First-principles data

half-Heusler TiCoAs; WC; conduction-band effective mass 2.79 m_0
CdHg2Zn3Te6 (P3m1, #156); DFT (r2SCAN); cell volume per atom 32 Å³/atom
BaPb3S4 (Cmmm); PET-MAD-S 1.6 (machine-learned potential); cell volume per atom 28 Å³/atom
Y2ScInN4 (P4/mmm, #123), under biaxial strain of -1.5% in the (001) plane; r2SCAN+rVV10; computed E_g^dir 0.358 eV
AuAlSe2 (I-42d); TASK; computed E_g^dir 1.303 eV
YHf2TaO8 (I-4m2, #119); GAM; computed E_g^dir 3.190 eV
SO2 (P212121, #19), shear strain of +1.5% between the [001] and [010] directions; r2SCAN+D3(BJ); lowest zone-center optical phonon frequency (negative if imaginary) 54.28 cm⁻¹
Mg4Te3O (P-43m, #215); DFT (r2SCAN); computed band gap 0.6 eV
ordered ScP0.25As0.75 (Cmmm, #65), uniaxially strained by +3% along [010]; r2SCAN+SOC; DOS near E_F (about ±0.2 eV) 0.102 states/eV per atom; strain energy 9.789 meV per atom; uniaxial stress σ (positive in tension) 4.973 GPa
Sc3Pt2Mg (P4/mmm, #123); DFT (LDA); DOS near E_F (about ±0.2 eV) 0.734 states/eV per atom
IrPt3 (P4/mmm, #123); SCAN+rVV10; cell volume per atom 14 Å³/atom
NaAuF6 (R-3); r2SCAN+D3(BJ)-ATM (remark: doubtful); conduction-band effective mass 2.45 m_0